DFT results

Formula & Space group & Case & Method & Remark & Result \\
\hline
Rh5Sn3 & Cmmm & Ag substituting for Rh (next to 6 Rh and 6 Sn), 1 in 20 & r2SCAN & - & a 7.364 Å; lattice constant b 8.419 Å; c 4.161 Å; average bond length at the dopant site (12 nearest neighbors) 2.889 Å; lattice volume change on a per-atom basis 0.951 % \\
tetragonal Mg$_4$RhAg$_3$ & P4/mmm & - & LDA & - & volume per atom 16.2 A^3/atom \\
Sr6Au9Ag3Al10Cd2 & P1 & middle pair & r2SCAN & - & shortest Cd···Cd pair distance d$_{min}$ 4.488 Å \\
NaCl-type indium monoselenide & - & - & HSE06 & - & N(E) within ~0.4 eV of E$_F$ 0.407 states/eV per atom \\
Sc3BiTe2 & I4/mmm & - & r2SCAN+SOC & - & N(E) within ~0.2 eV of E$_F$ 0.639 states/eV per atom \\
NiN2S2 & C2/m & - & r2SCAN+D3(BJ) & doubtful & c 9.422 Å \\
tetragonal Ni$_2$C & I4/mcm & - & BEEF-vdW & - & N(E) within ~0.4 eV of E$_F$ 0.591 states/eV per atom \\
Hf6C5O & C2/m & neutral Hf vacancy (site 1 of 2), 36-atom cell, from the pure elements & HSE06 & doubtful: it includes the strain energy of another functional's geometry & formation enthalpy 7.00 eV \\
monoclinic Ba$_3$Pd$_2$Cu$_2$ & C2/m & (010) facet, 4.4 Å slab & HISS & doubtful: it includes the strain energy of another functional's geometry & surface energy γ 0.51 J m-2 \\
tetragonal ordered CoGa$_{0.8}$Al$_{0.2}$ & P4/mmm & (110) facet, 8.0 Å slab & LDA & doubtful: it includes the strain energy of another functional's geometry & surface energy γ 2.13 J m-2 \\
Ba2GeTe4 & P21/m & - & HSE06 & - & volume per atom 38.7 A^3/atom \\
cubic Ti$_3$Ga$_2$O & P4$_1$32 & Al-for-Ga substitution (Al$_{\mathrm{Ga}}$), substitution level 1/8 & vdW-DF2 & - & N(E) within ~0.4 eV of E$_F$ 0.496 states/eV per atom \\
orthorhombic Sc$_4$BiTe$_3$ & Pmmm & - & r2SCAN & - & N(E) within ~0.4 eV of E$_F$ 0.716 states/eV per atom \\
trigonal Ca$_9$In$_3$N$_2$ & P$\bar{3}$m1 & - & HSE06 & - & N(E) within ~0.4 eV of E$_F$ 0.609 states/eV per atom \\
tetragonal V$_3$Ru$_2$ & P4/mmm & (110) facet, 6.3 Å slab & PBEsol & - & surface energy γ 2.89 J m-2 \\
rhombohedral CdZn$_4$SeTe$_4$ & R3m & (11$\bar{2}$0) facet, 4.3 Å slab & PBEsol & - & electron affinity 3.17 eV \\
monoclinic Ba$_6$O$_5$F & C2/m & - & SevenNet-0 (machine-learned potential) & - & isotropic shear modulus μ (Hill approximation) 27.21 GPa; E$_{Hill}$ 70.50 GPa; Poisson's ratio (Hill) 0.295; polycrystalline longitudinal sound velocity 4.077 km/s; transverse elastic wave velocity in the polycrystal 2.196 km/s; Debye temperature Θ$_D$ from the average sound velocity 258.0 K \\
Pb4Sn2S3Te3 & P3m1 & Al substituting for Sn (next to 3 S and 3 Te), 1 in 6 & HSE06 & - & calculated largest eigenvalue gap in the neighborhood of the Fermi level 0.680 eV; calculated E$_{LUMO}$ − E$_{HOMO}$ 0.000 eV \\
trigonal Ta$_2$VO$_6$ & P$\bar{3}$1m & (11$\bar{2}$0) facet, 5.2 Å slab & HSE06 & - & electron affinity 4.06 eV \\
In2Al5As7 & Cm & Zn substituting for Al (site 2 of 5), 1 in 15 & rev-vdW-DF2 & doubtful: it includes the strain energy of another functional's geometry & substitution energy 1.22 eV \\
Rh2B & Pnnm & (001) surface, 7.9 Å film & HSE06 & - & N(E) within ~0.2 eV of E$_F$ 0.483 states/eV per atom \\
IrRh7 & Fm-3m & neutral Ir vacancy, 32-atom cell & HSE06 & - & N(E) within ~0.4 eV of E$_F$ 0.891 states/eV per atom \\
HfZr3TiN5 & I4mm & - & r2SCAN & - & a 3.195 Å; c 22.59 Å \\
Ca3Ag2 & P4/mbm & (100) surface, 8.0 Å film & HSE12s+SOC & - & calculated bandgap energy 0.00 eV \\